formula; space group; functional; volume [Å³/atom]
Eu3Pt2; R-3; r²SCAN; 26.9